DFT results

| compound | symmetry | method | remark | ΔE_mix vs. Cmmm Al2SbAs and Cmmm Ga2SbAs [meV/atom] |
|---|---|---|---|---|
| Al3GaSb2As2 | Amm2 | sX-LDA | doubtful: it includes the strain energy of another functional's geometry | 2.729 |